crystal & symmetry & case & method & result \\
\hline
Zr2IrCo3 & R-3m & - & HSE & calculated band gap 0.00 eV \\
CaHgF4 & P4/nmm & periodic 2/2 multilayer & r²SCAN & CBM effective mass 0.57 m0 \\